Computed values

According to r2SCAN+U, Mg2W3O8 (P63mc) has a four-phonon scattering fraction for heat-carrying modes at room temperature from the Boltzmann transport equation with r2SCAN+U of 1.6 %.

According to r2SCAN+U, wolframite-type MgO4W (P2/c, No. 13) has a four-phonon scattering fraction for heat-carrying modes at room temperature from the Boltzmann transport equation with r2SCAN+U of 4.0 % and an increase in κL for isotopically pure versus natural material at room temperature in r2SCAN+U of 1.03 %.

According to r2SCAN+U, La2MgMnO6 (P21/c) (temperature: 300, grain: 50) has a four-phonon scattering fraction for heat-carrying modes at room temperature from the Boltzmann transport equation with r2SCAN+U of 7.9 %, a MFP above which phonons contribute half of κL at room temperature from the Boltzmann transport equation with r²SCAN+U of 21.8 nm and a proportion of r2SCAN+U κ_lat remaining with grain-boundary scattering in 50 nm grains at room temperature of 67.3 %.

According to r2SCAN+U+rVV10, Cl8Li3Mn2 (P2/c, No. 13) (temperature: 300) has a four-phonon scattering fraction for heat-carrying modes at room temperature from the Boltzmann transport equation with r2SCAN+U of 13.9 % and a MFP above which phonons contribute half of κL at room temperature from the Boltzmann transport equation with r²SCAN+U of 9.1 nm.

At the r2SCAN+U level, CaCu6O8 (Fm-3m, No. 225) (temperature: 300) shows a four-phonon scattering fraction for heat-carrying modes at room temperature from the Boltzmann transport equation with r2SCAN+U of 3.3 % and a MFP above which phonons contribute half of κL at room temperature from the Boltzmann transport equation with r²SCAN+U of 92.9 nm.

According to r2SCAN+U, GeMn2O4 (Fd-3m, No. 227) (temperature: 300) has a four-phonon scattering fraction for heat-carrying modes at room temperature from the Boltzmann transport equation with r2SCAN+U of 5.9 % and a MFP above which phonons contribute half of κL at room temperature from the Boltzmann transport equation with r²SCAN+U of 68.0 nm.

According to r2SCAN+U, CrFeMgO4 (P4_122, No. 91) (temperature: 300) has a four-phonon scattering fraction for heat-carrying modes at room temperature from the Boltzmann transport equation with r2SCAN+U of 2.3 % and a MFP above which phonons contribute half of κL at room temperature from the Boltzmann transport equation with r²SCAN+U of 156.9 nm.

According to r2SCAN+U, alpha-Mg2O7V2 has a four-phonon scattering fraction for heat-carrying modes at room temperature from the Boltzmann transport equation with r2SCAN+U of 3.8 %.

At the r2SCAN+U level, LaMoO3 (Pnma, No. 62) (temperature: 300) shows a four-phonon scattering fraction for heat-carrying modes at room temperature from the Boltzmann transport equation with r2SCAN+U of 8.4 % and a MFP above which phonons contribute half of κL at room temperature from the Boltzmann transport equation with r²SCAN+U of 41.4 nm.

According to r2SCAN+U, CuGd3O6 (P-1, No. 2) (temperature: 300) has a four-phonon scattering fraction for heat-carrying modes at room temperature from the Boltzmann transport equation with r2SCAN+U of 15.3 % and a MFP above which phonons contribute half of κL at room temperature from the Boltzmann transport equation with r²SCAN+U of 20.0 nm.

According to r2SCAN+U, LiNiO4V (P4_322, No. 95) (temperature: 300) has a four-phonon scattering fraction for heat-carrying modes at room temperature from the Boltzmann transport equation with r2SCAN+U of 4.4 % and a MFP above which phonons contribute half of κL at room temperature from the Boltzmann transport equation with r²SCAN+U of 32.8 nm.

According to r2SCAN+U, NiO (Fm-3m, No. 225) (temperature: 300) has a four-phonon scattering fraction for heat-carrying modes at room temperature from the Boltzmann transport equation with r2SCAN+U of 8.9 %, a MFP above which phonons contribute half of κL at room temperature from the Boltzmann transport equation with r²SCAN+U of 161.2 nm and an increase in κL for isotopically pure versus natural material at room temperature in r2SCAN+U of 4.1 %.

At the r2SCAN+U level, popovite (As2Cu5O10) (temperature: 300) shows a four-phonon scattering fraction for heat-carrying modes at room temperature from the Boltzmann transport equation with r2SCAN+U of 18.8 % and a MFP above which phonons contribute half of κL at room temperature from the Boltzmann transport equation with r²SCAN+U of 15.0 nm.

At the r2SCAN+U level, Ni5O8 (R-3m, No. 166) (temperature: 300) shows a four-phonon scattering fraction for heat-carrying modes at room temperature from the Boltzmann transport equation with r2SCAN+U of 2.9 % and a MFP above which phonons contribute half of κL at room temperature from the Boltzmann transport equation with r²SCAN+U of 79.6 nm.

At the r2SCAN+U level, LiNbO3-type O3TiZn (R3c, No. 161) shows a four-phonon scattering fraction for heat-carrying modes at room temperature from the Boltzmann transport equation with r2SCAN+U of 11.7 %.

At the r2SCAN+U level, BiINiO6 (P312, No. 149) (temperature: 300) shows a four-phonon scattering fraction for heat-carrying modes at room temperature from the Boltzmann transport equation with r2SCAN+U of 7.6 % and a MFP above which phonons contribute half of κL at room temperature from the Boltzmann transport equation with r²SCAN+U of 22.5 nm.

At the r2SCAN+U level, CaCu3Ti4O12 (Im-3) shows a four-phonon scattering fraction for heat-carrying modes at room temperature from the Boltzmann transport equation with r2SCAN+U of 6.8 %.

At the r2SCAN+U level, Ca2O8Pd3 (C2/m, No. 12) shows a four-phonon scattering fraction for heat-carrying modes at room temperature from the Boltzmann transport equation with r2SCAN+U of 3.4 %.

At the r2SCAN+U+rVV10 level, Cu2MgO8P2 (P1, No. 1) shows a four-phonon scattering fraction for heat-carrying modes at room temperature from the Boltzmann transport equation with r2SCAN+U of 8.9 % and a MFP above which phonons contribute half of κL at room temperature from the Boltzmann transport equation with r²SCAN+U of 51.4 nm.

At the r2SCAN+U level, AuO4V (P-1, No. 2) shows a four-phonon scattering fraction for heat-carrying modes at room temperature from the Boltzmann transport equation with r2SCAN+U of 5.6 %.

According to r2SCAN+U, LiVF3 (R3c) (temperature: 300) has a four-phonon scattering fraction for heat-carrying modes at room temperature from the Boltzmann transport equation with r2SCAN+U of 24.6 % and a MFP above which phonons contribute half of κL at room temperature from the Boltzmann transport equation with r²SCAN+U of 11.4 nm.

At the r2SCAN+U level, MgNi4O8 (R-3m, No. 166) (temperature: 300) shows a four-phonon scattering fraction for heat-carrying modes at room temperature from the Boltzmann transport equation with r2SCAN+U of 2.7 % and a MFP above which phonons contribute half of κL at room temperature from the Boltzmann transport equation with r²SCAN+U of 96.8 nm.

According to r2SCAN+U, Ca2O3V (C2/m, No. 12) (temperature: 300) has a four-phonon scattering fraction for heat-carrying modes at room temperature from the Boltzmann transport equation with r2SCAN+U of 4.7 % and a MFP above which phonons contribute half of κL at room temperature from the Boltzmann transport equation with r²SCAN+U of 85.5 nm.

At the r2SCAN+U level, Cu2O2Pb (C2/c, No. 15) shows a four-phonon scattering fraction for heat-carrying modes at room temperature from the Boltzmann transport equation with r2SCAN+U of 24.3 %.

At the r2SCAN+U level, CdCu2O4 (I4_1/a, No. 88) shows a four-phonon scattering fraction for heat-carrying modes at room temperature from the Boltzmann transport equation with r2SCAN+U of 5.6 % and an increase in κL for isotopically pure versus natural material at room temperature in r2SCAN+U of 1.3 %.